LaP<sub>3</sub>O<sub>9</sub> (lanthanum polyphosphate) [C222<sub>1</sub>, No. 20] by r²SCAN (remark: without LO-TO splitting) => highest Γ-point phonon frequency 1267 cm⁻¹
Cr3(PO4)2 [P21/c], at 600 K by r²SCAN+U => third- to second-order force ratio F<sub>3</sub>/F<sub>2</sub> in percent at classical thermal displacements 19, percent of heat-carrying phonon scattering due to four-phonon processes 17, 100 × κ<sub>C</sub>/(κ<sub>P</sub> + κ<sub>C</sub>) 19